Task: estimate the HISS result for the francium tin chloride Fr2SnCl4 in I4/mmm, #139 (remark: without LO-TO splitting).
Answer: highest zone-center phonon 188 cm-1

Task: estimate the GGA-PBEsol result for intermetallic W2MoPt in P4/mmm, #123 (remark: without LO-TO splitting).
Answer: highest zone-center phonon 223 cm-1

Task: estimate the PET-MAD-S 1.6 (machine-learned potential) result for Au2HgGeTe4 in I-42m (+0.5% uniaxial strain along [100]) (remark: without LO-TO splitting).
Answer: highest zone-center phonon 201 cm-1

Q: What does r2SCAN meta-GGA give for CdBa2B2O6 in C2/m, #12 (+3% [010] uniaxial strain, lateral dimensions fixed) (remark: without LO-TO splitting)?
A: The highest zone-center phonon is 1212 cm-1.